wurtzite MgTe in P63mc, hexagonal, (10-10) face, 7.9 Å thin film by GGA-PBEsol => mean distance to the nearest neighbour 2.720 Å, distance between the film's outermost nuclei 5.852 Å, shortest distance between two atoms 2.678 Å
ordered MgS0.5Se0.5 in R3m, rhombohedral, (11-20) face, 6.1 Å thin film by LDA => mean distance to the nearest neighbour 2.402 Å, distance between the film's outermost nuclei 4.435 Å, shortest distance between two atoms 2.344 Å
CoSb2Te4 in R-3m, rhombohedral, two-dimensional (2D) nanosheet, thickness 1 layer by rev-vdW-DF2 => mean distance to the nearest neighbour 2.837 Å, height between the outermost atoms 10.49 Å, lattice constant a 4.081 Å
TaC, (110) film, about 9 Å thick, with Nb for the outermost Ta by GGA-PBEsol => mean distance to the nearest neighbour 2.155 Å, height between the outermost atoms 7.863 Å, distance from a replaced site to the nearest atom of the rest of the film 2.088 Å